Within PBEsol+D3(BJ), CaCu2Se2 in P-3m1 is found to have a reciprocal of the direction-averaged inverse hole effective mass of 0.256 m0. pyrochlore Pt2Lu2O7 ((111)-plane biaxial strain: -3.6%) was studied in r²SCAN, where its reciprocal of the direction-averaged inverse hole effective mass equals 1.447 m0, its median photon energy hν for optical transitions equals 6.063 eV, its E_strain equals 41.67 meV per atom and its average in-plane normal stress (+ tensile, − compressive) equals -15.68 GPa. Zr2SnSrO6 in No. 146 was studied in PBEsol, where its reciprocal of the direction-averaged inverse hole effective mass equals 1.473 m0. Within SCC-DFTB+LJ (tight binding), C16H12S2 in No. 4 (remark: doubtful) is found to have a reciprocal of the direction-averaged inverse hole effective mass of 6.243 m0. C4H6N2O4 in No. 2 was studied in r2SCAN+D3(BJ) (remark: doubtful), where its reciprocal of the direction-averaged inverse hole effective mass equals 3.353 m0. Within rVV10, O1-nickel dioxide (-1.5% uniaxial strain parallel to [0001]) (remark: doubtful: it relaxed to a cell whose proportions differ from the given one's by over 8%) is found to have a reciprocal of the direction-averaged inverse hole effective mass of 3.251 m0, an E_strain of 0.351 meV per atom and a uniaxial stress (tension positive) of -0.783 GPa. Within HSE06, NiCo2TiO6 in R3 is found to have a reciprocal of the direction-averaged inverse hole effective mass of 3.746 m0 and a largest on-site spin moment of 1.714 Bohr magnetons. MgCdZnHgTe4 in Pmm2 was studied in AM05, where its reciprocal of the direction-averaged inverse hole effective mass equals 0.178 m0. Within r²SCAN, lanthanum tantalate in No. 61 ((001) biaxial strain, ε∥ = +2.4%, ε⊥ = 0) is found to have a reciprocal of the direction-averaged inverse hole effective mass of 1.018 m0, an E_strain of 18.90 meV per atom and an average in-plane normal stress (+ tensile, − compressive) of 8.224 GPa. Within r2SCAN+rVV10, Sn2H2Cl4 in No. 14 (at 1.5 gigapascals) is found to have a reciprocal of the direction-averaged inverse hole effective mass of 1.562 m0. carbon diselenide in No. 64 was studied in TASK, where its reciprocal of the direction-averaged inverse hole effective mass equals 1.310 m0. Within HSE06, Cs4KCuO2S in P4/mmm (remark: doubtful) is found to have a reciprocal of the direction-averaged inverse hole effective mass of 1.850 m0. Within GFN1-xTB (tight binding), 4H-GeC in P63mc (-1.5% uniaxial strain along [0001]) is found to have a reciprocal of the direction-averaged inverse hole effective mass of 0.515 m0, an E_strain of 2.979 meV per atom and a uniaxial stress (tension positive) of -5.143 GPa. Within MS1, C5H5NO in P41212 (at 6 GPa) is found to have a reciprocal of the direction-averaged inverse hole effective mass of 2.517 m0. urea phase IV (CH4N2O) was studied in r2SCAN+D3(BJ), where its reciprocal of the direction-averaged inverse hole effective mass equals 3.629 m0. LiAlTi2O6 in Pmm2 was studied in PBEsol, where its reciprocal of the direction-averaged inverse hole effective mass equals 2.060 m0. SrBa3Ge2O8 in No. 38 (+1.5% shear, axes [100] and [010]) was studied in r²SCAN (remark: doubtful), where its reciprocal of the direction-averaged inverse hole effective mass equals 1.899 m0. Within rVV10, tin(IV) fluoride in No. 15 (at 2 gigapascals) (remark: doubtful) is found to have a reciprocal of the direction-averaged inverse hole effective mass of 3.326 m0. Within r2SCAN+D4, Ba5Sb2OSe in No. 123 is found to have a reciprocal of the direction-averaged inverse hole effective mass of 0.284 m0 and a median photon energy hν for optical transitions of 3.911 eV. SnAs2O7 in No. 176 was studied in PBEsol, where its reciprocal of the direction-averaged inverse hole effective mass equals 2.576 m0. Al5P2As3 in No. 119 was studied in PBEsol, where its reciprocal of the direction-averaged inverse hole effective mass equals 0.297 m0, its Voigt–Reuss–Hill shear modulus equals 41.84 GPa, its Hill-averaged Young's modulus equals 106.5 GPa, its elastic stiffness constant C11 equals 142.6 GPa and its elastic stiffness constant C12 equals 32.88 GPa. Within SCAN, Mg4Na2Cs2Sb3As in No. 107 is found to have a reciprocal of the direction-averaged inverse hole effective mass of 0.532 m0. Within HSE06, Sc2Ba2O5 in No. 123 (at 9 gigapascals) (remark: doubtful) is found to have a reciprocal of the direction-averaged inverse hole effective mass of 1.104 m0. Within PBEsol, B7N3Sb2As2 in No. 1 is found to have a reciprocal of the direction-averaged inverse hole effective mass of 0.796 m0 and a median photon energy hν for optical transitions of 5.206 eV.